Simulation summary

Calculations on Ge31Si [P3m1] (carriers: holes) with HSE06 with spin-orbit coupling where it matters, at 300 K yield a HSE06 density-of-states hole mass m_dh of 0.43 m_0.

With Boltzmann equation in r²SCAN+rVV10, we obtain for GaLiGe2P4 [I-42m] (temperature: 300) an average lattice thermal conductivity at 300 K (r2SCAN+rVV10) of 31.0 W/(m K), a lattice contribution to the thermal conductivity along the least conducting axis at 300 K, calculated by solving the BTE with the r²SCAN functional of 28.29 W/(m K), a ratio of largest to smallest principal lattice thermal conductivity at 300 K from the phonon Boltzmann equation at the r²SCAN level of 1.14, a mean fractional phonon linewidth at T = 300 K from r²SCAN Boltzmann transport calculations of 0.54 % and a fractional contribution of intermode tunnelling to κ_ph at T = 300 K from the phonon Boltzmann equation in r2SCAN of 0.29 %.

With r²SCAN, we obtain for tricobalt boride [Cmcm] a magnetization M of 1.07 μB/atom. In the lab, Co3B (Pnma) shows a saturation moment per atom of 0.84 μB (printed per 3d atom).

Calculations on the (110) face of pyrope (Al2Mg3Si3O12) with r²SCAN yield an E_surf of 1.96 J/m².

With r²SCAN, we obtain for the hafnium tin oxide HfSnO4 [P2/c] a shear modulus G of 88 GPa and an elastic modulus (E) of 230 GPa.

Calculations on NbBO4 [I41/amd] with Slack's formula on r²SCAN's elastic constants yield a phonon thermal conductivity at T = 300 K (Slack model) of 31.4 W/(m K).

With r²SCAN+rVV10, we obtain for Ga2CaGe2As2 [R-3m] an enthalpy of formation of -0.56 eV per atom.

With GGA-PBEsol, we obtain for MgV2CN2 [P63/mmc] a magnetization M of 0.00 μB/atom.

Calculations on the thallium barium selenide Tl4BaSe7 [Pmn21] with r²SCAN+rVV10 yield a static dielectric constant of 22.8.

Calculations on Pd6SiSb2 [P-62m] with r²SCAN, for the best-conducting or the mean polarisation (remark: above a zero of ε1 at 0.70 eV that is too damped to count) yield a first plasmon energy E_p (best-conducting or mean polarisation) of 17.91 eV.

Calculations on the strontium molybdenum oxide Sr3MoO6 [P21/c] with Boltzmann equation in r²SCAN yield a wave-like tunneling fraction of the lattice thermal conductivity at 300 K calculated with r2SCAN of 68 %, a ratio of largest to smallest principal lattice thermal conductivity at 300 K from the phonon Boltzmann equation at the r²SCAN level of 1.20 and an average frequency-normalised phonon broadening at 300 K at the r2SCAN level of 6.6 %.

With r²SCAN+U, we obtain for nickel(II) oxide [Fm-3m] (temperature: 300, grain: 20) a r2SCAN+U BTE 4ph share of heat-carrying phonon scattering at T = 300 K of 9.2 % and a phonon mean free path at 50% cumulative lattice thermal conductivity at 300 K (BTE, r2SCAN+U) of 161.1 nm.

Calculations on the copper nickel oxide CuNiO2 [Cmmm] (carriers: holes) with HSE (remark: without spin-orbit coupling) yield a minimum vertical separation between the two highest valence bands near the VBM (HSE06) of 1.37 eV.

With GGA-PBEsol, we obtain for Ni3Be4Si2 [R3m] a magnetization M of 0.00 μB/atom.

Calculations on the actinium gold oxide AcAuO2 [R-3m] with r²SCANh yield a static dielectric constant of 11.1.

Calculations on chalcopyrite-type CuPN2 with HSE yield a computed minimum direct band gap of 3.72 eV, a crystallographic density D_x of 5.30 g/cm3 and a formation energy with respect to competing phases of -13 meV atom⁻¹.